1L-SnTe in the SnS-type phase, at -2% strain along the zigzag axis with the other axis held, in a form that is relaxed from a start with the two planes slid opposite ways, and the metals close together between the chalcogens, on the polar form's lattice | DFT (LDA) (remark: not checked against measurements; it has no polar well) | total energy with respect to the polar structure: 206.25 meV per 4-atom cell
an SnS-type monolayer of GeSe, at +4% strain along the armchair axis with the other axis held, in a form that is relaxed from a start with the two planes slid opposite ways, and the metals close together between the chalcogens, on the polar form's lattice | r2SCAN+rVV10 (remark: not checked against measurements) | total energy with respect to the polar structure: -34.37 meV per 4-atom cell